At the MACE-MPA-0 (machine-learned potential) level, ordered Sn$_{0.5}$Ge$_{0.25}$Si$_{0.25}$O$_2$ (100) (Cmm2, no. 35) (film 9.6 angstroms in thickness) shows a surface energy per unit area of 1.00 J/m^2.
At the PBE level, half-Heusler LuPtBi (110) (F$\bar{4}$3m, no. 216) (film 4.7 angstroms in thickness) shows a surface energy per unit area of 0.93 J/m^2.
At the r²SCAN+SOC level, PtSn$_4$ (001) (Ccce, no. 68) (film 6.4 angstroms in thickness) (remark: doubtful: it includes the strain energy of another functional's geometry) shows a surface energy per unit area of 0.64 J/m^2.
At the LDA level, Mn$_3$Sn (0001) (P6$_3$/mmc, no. 194) (film 4.3 angstroms in thickness) (remark: doubtful: it includes the strain energy of another functional's geometry) shows a surface energy per unit area of 1.78 J/m^2.
At the r2SCAN level, the (11-20) surface of CuPt-ordered GaAlAs2 (R3m) (16.0 Å film) (remark: doubtful: it includes the strain energy of another functional's geometry) shows a surface energy per unit area of 0.80 J/m^2.
According to optB88-vdW, hcp hafnium (11$\bar{2}$0) (film 8.0 angstroms in thickness) (remark: doubtful: it includes the strain energy of another functional's geometry) has a surface energy per unit area of 2.10 J/m^2.
According to PBE, CoCu$_3$ (001) (C2/c, no. 15) (film 3.5 angstroms in thickness) (remark: doubtful: it includes the strain energy of another functional's geometry) has a surface energy per unit area of 2.09 J/m^2.
According to PBE+D3(BJ), the (110) surface of MgLiBi (F-43m) (11.4 Å film) (remark: doubtful: it includes the strain energy of another functional's geometry) has a surface energy per unit area of 0.61 J/m^2.
At the LAK level, In$_2$AlPSb$_2$ (010) (Imm2, no. 44) (film 11.0 angstroms in thickness) (remark: doubtful: it includes the strain energy of another functional's geometry) shows a surface energy per unit area of 0.56 J/m^2.
According to PBE, NiSnSb$_2$ (11$\bar{2}$0) (R3m, no. 160) (film 6.3 angstroms in thickness) has a surface energy per unit area of 0.33 J/m^2.
According to rev-vdW-DF2, ordered Sn$_{0.75}$Si$_{0.25}$ (110) (I$\bar{4}$2d, no. 122) (film 11.2 angstroms in thickness) (remark: doubtful: it includes the strain energy of another functional's geometry) has a surface energy per unit area of 0.53 J/m^2.
According to PET-OMAD-S (machine-learned potential), AuGa (001) (Pnma, no. 62) (film 6.3 angstroms in thickness) has a surface energy per unit area of 0.90 J/m^2.
At the vdW-DF-C09 level, FeAlF$_5$ (100) (Immm, no. 71) (film 5.4 angstroms in thickness) (remark: doubtful: it includes the strain energy of another functional's geometry) shows a surface energy per unit area of 1.04 J/m^2.
According to CHGNet 0.3.0 (machine-learned potential), the (111) surface of Ni (Fm-3m) (16.0 Å film) has a surface energy per unit area of 1.72 J/m^2. When Ni (Fm-3m) is measured, the mean surface energy is 2.28 J/m² (solid-vapor surface).
At the AM05 level, the (110) surface plane of silica (SiO$_2$) (I$\bar{4}$, no. 82) (film 12.5 angstroms in thickness) (remark: doubtful: it includes the strain energy of another functional's geometry) shows a surface energy per unit area of 1.69 J/m^2. Experiment gives SiO2 (amorphous) a mean surface energy of 0.26 J/m² (siloxane (Si-O-Si) surface).
At the PET-OMat-S+D3(BJ) (machine-learned potential) level, ordered Hg$_{0.5}$Zn$_{0.5}$Te (11$\bar{2}$0) (R3m, no. 160) (film 4.4 angstroms in thickness) shows a surface energy per unit area of 0.29 J/m^2.
According to PBE, InAl$_2$As$_3$ (11$\bar{2}$0) (P3m1, no. 156) (film 8.2 angstroms in thickness) (remark: doubtful: it includes the strain energy of another functional's geometry) has a surface energy per unit area of 0.56 J/m^2.
According to r2SCAN, the (11-20) surface of hexagonal Li3P (P63/mmc) (10.6 Å film) (remark: doubtful: it includes the strain energy of another functional's geometry) has a surface energy per unit area of 0.80 J/m^2.
According to PET-MAD-S 1.6 (machine-learned potential), ordered RuGe$_{0.5}$Si$_{0.5}$ (001) (P2$_1$, no. 4) (film 9.7 angstroms in thickness) has a surface energy per unit area of 2.35 J/m^2.
At the PBEsol level, ordered SnSi$_{1.5}$Ge$_{0.5}$C$_2$ (11$\bar{2}$0) (R3m, no. 160) (film 6.8 angstroms in thickness) shows a surface energy per unit area of 1.40 J/m^2.
According to PBEsol, the (11$\bar{2}$0) surface plane of dicalcium nitride (Ca$_2$N) (R$\bar{3}$m, no. 166) (film 5.3 angstroms in thickness) has a surface energy per unit area of 0.95 J/m^2.
According to PBEsol, ordered Hf$_{0.5}$Ti$_{0.5}$GeSi (110) (F222, no. 22) (film 6.5 angstroms in thickness) (remark: doubtful: it includes the strain energy of another functional's geometry) has a surface energy per unit area of 1.78 J/m^2.
According to PBE, ordered LiTa$_{0.5}$Nb$_{0.5}$O$_3$ (11$\bar{2}$0) (R$\bar{3}$, no. 148) (film 5.2 angstroms in thickness) (remark: doubtful: the cells may differ in a second way, such as a distortion that only some of them made, so their differences needn't come from the stated change) has a surface energy per unit area of 0.67 J/m^2.
At the PET-OMAD-S (machine-learned potential) level, the (001) surface of HfO2 (Pbca) (15.3 Å film) shows a surface energy per unit area of 1.73 J/m^2.